Computed values

Task: estimate the DFT (PBEsol) result for IrRb₄O₄ (I4/m) (remark: not the ground state).
Answer: calculated HOMO-LUMO gap 0.214 eV

Task: estimate the WC result for Hf at the Cd position in B1 cadmium(II) selenide (12.5% Hf).
Answer: calculated HOMO-LUMO gap 0.000 eV

Q: What does r2SCAN+rVV10+SOC give for In at the Ga position (site 6 of 6) in Ga₆NP₂As₃ (Pm) (1 in 12)?
A: The calculated HOMO-LUMO gap is 0.000 eV.

Task: estimate the HSE06 hybrid DFT result for a neutral Mg vacancy (site 2 of 2) in Mg3MnO4 (Cmmm) (32-atom cell).
Answer: calculated HOMO-LUMO gap 2.139 eV, cell spin magnetic moment 0.000 μB and maximum atom-resolved spin moment 4.538 μB

Q: What does DFT (PBEsol) give for Ca at the Mg position in VMgO₃ (Cmcm) (1 in 6)?
A: The calculated HOMO-LUMO gap is 0.867 eV.

Q: What does DD-r2SCANH give for Pb at the Al position in Al₂Sr₃As₄ (C2/c) (1 in 8)?
A: The calculated HOMO-LUMO gap is 0.630 eV, the cell spin magnetic moment is 1 μB and the maximum atom-resolved spin moment is 0.113 μB.

Task: estimate the AM05 result for Cd2Hg2S3Te (Pm).
Answer: calculated HOMO-LUMO gap 0.000 eV

Q: What does DFT (PBEsol) give for Nb at the Mo position in InMoF₆ (R3̄) (1 in 4)?
A: The calculated HOMO-LUMO gap is 0.000 eV.

Q: What does HSE06 hybrid DFT give for In at the Si position in dimagnesium silicate (Mg₂SiO₄) (P3̄m1) (25% In)?
A: The calculated HOMO-LUMO gap is 0.000 eV, the cell spin magnetic moment is 1 μB and the maximum atom-resolved spin moment is 0.290 μB.

Q: What does GFN1-xTB (tight binding) give for a neutral Cu interstitial in Si₁₅C (Cmm2) (32-atom cell)?
A: The calculated HOMO-LUMO gap is 0.000 eV.

Q: What does rVV10 give for Ga₃In₅Se₅S₃ (P3m1)?
A: The calculated HOMO-LUMO gap is 0.121 eV.

Task: estimate the r2SCAN meta-GGA result for I at the Te position in AuRbTe (P6₃/mmc) (1 in 8).
Answer: calculated HOMO-LUMO gap 0.000 eV

Q: What does HSE06 hybrid DFT give for VNb₄Ta₂N₇ (P6̄m2)?
A: The calculated HOMO-LUMO gap is 0.000 eV.

Task: estimate the DSH result for vanadium at the Hf position in HfCl₂Br₂ (P2/c) (1 in 6).
Answer: calculated HOMO-LUMO gap 3.602 eV, cell spin magnetic moment 1 μB and maximum atom-resolved spin moment 1.132 μB

Task: estimate the HSE06 hybrid DFT result for Cr at the Nb position in Al₂Nb₃C (P4₁32) (4.17% Cr) (remark: doubtful: the moment doesn't fit the electron count, so bands are partly filled on this k-mesh).
Answer: calculated HOMO-LUMO gap 0.000 eV, cell spin magnetic moment 2.249 μB and maximum atom-resolved spin moment 2.774 μB

Task: estimate the HSE06 hybrid DFT result for Ge at the P position (next to 4 Al) in Al₃In₃P₂As₄ (P3m1) (1 in 6).
Answer: calculated HOMO-LUMO gap 0.000 eV

Task: estimate the optB88-vdW+U+SOC result for Ni at the Bi position (next to 3 S) in sulphotsumoite (Bi₃Te₂S) (1 in 18) (remark: doubtful: the moment doesn't fit the electron count, so bands are partly filled on this k-mesh).
Answer: calculated HOMO-LUMO gap 0.000 eV

Q: What does HSE06 hybrid DFT give for Bi at the Sb position (site 3 of 4) in Ga₂In₅Sb₇ (I4̄m2) (1 in 14)?
A: The calculated HOMO-LUMO gap is 0.171 eV.

Task: estimate the r2SCAN+D3(BJ) result for a neutral Sn-on-Se antisite defect (site 3 of 5) in Sn₃HfS₃Se₅ (P3m1) (36-atom cell).
Answer: calculated HOMO-LUMO gap 0.000 eV

Q: What does DFT-LDA give for a neutral Sb-on-P antisite defect (site 1 of 2) in Ga₆P₂AsSb₃ (P3m1) (36-atom cell)?
A: The calculated HOMO-LUMO gap is 0.000 eV.

Task: estimate the HSE06+D3(BJ) result for Ta at the In position in beta-indium(II) selenide (P6₃/mmc) (1 in 16).
Answer: calculated HOMO-LUMO gap 0.604 eV, cell spin magnetic moment 2 μB and maximum atom-resolved spin moment 1.086 μB

Q: What does DFT (PBEsol) give for Hg₂Cd₂SeTe₃ (Pmm2)?
A: The calculated HOMO-LUMO gap is 0.000 eV.

Q: What does r2SCAN+D3(BJ)-ATM give for a neutral In-on-As antisite (site 3 of 3) in InGaAsSb (Pmm2) (24-atom cell)?
A: The calculated HOMO-LUMO gap is 0.000 eV.

Task: estimate the HISS result for a neutral Ba vacancy in PtMnBaO₆ (P312) (54-atom cell) (remark: doubtful: the run may have ended in a false, metastable or unconverged electronic or spin state).
Answer: calculated HOMO-LUMO gap 0.000 eV

Q: What does HISS give for Cl at the O position (site 1 of 3) in RuLaBa₂O₆ (P1̄) (1 in 24) (remark: not the ground state)?
A: The calculated HOMO-LUMO gap is 0.932 eV, the cell spin magnetic moment is 11 μB and the maximum atom-resolved spin moment is 1.998 μB.

Q: What does HSE06 hybrid DFT give for Ba₂GeBi₂ (C2/m)?
A: The calculated HOMO-LUMO gap is 0.000 eV.

Task: estimate the PBEsol+SOC result for Ti at the Sc position in Zn₄RhSc (F4̄3m) (1 in 4).
Answer: calculated HOMO-LUMO gap 0.000 eV

Q: What does HSEsol give for a neutral Mg vacancy (site 1 of 3) in Zn₃CdMg₃O₇ (Cm) (28-atom cell)?
A: The calculated HOMO-LUMO gap is 0.884 eV and the maximum atom-resolved spin moment is 0.452 μB.

Task: estimate the DFT (PBEsol) result for Ta substituting for V in Rb2VAs2 (Ibam) (1 in 6) (remark: doubtful: it relaxed to a cell whose proportions differ from the given one's by over 8%).
Answer: calculated HOMO-LUMO gap 0.000 eV

Task: estimate the TM result for a neutral Pb interstitial in ordered PbSe₀.₂₅Te₀.₇₅ (Pm) (32-atom cell).
Answer: calculated HOMO-LUMO gap 0.000 eV

Task: estimate the r2SCAN meta-GGA result for a neutral P vacancy in PdSi₃P₄ (I4̄2m) (32-atom cell).
Answer: calculated HOMO-LUMO gap 0.000 eV

Task: estimate the r2SCAN meta-GGA result for N at the O position (3-fold site) in SrBaSe₂O₈ (R3̄) (1 in 32).
Answer: calculated HOMO-LUMO gap 1.843 eV